{"formula": "AsIMo", "sg": "Pnma", "case": "pressure: 6 GPa", "xc": "r2SCAN+rVV10", "computed energy band gap [eV]": 0.00}
{"formula": "ST12 germanium", "xc": "DFT-HSE06", "remark": "doubtful: the step to a band edge, which was taken from another method's bands, may not hold here", "computed energy band gap [eV]": 0.74}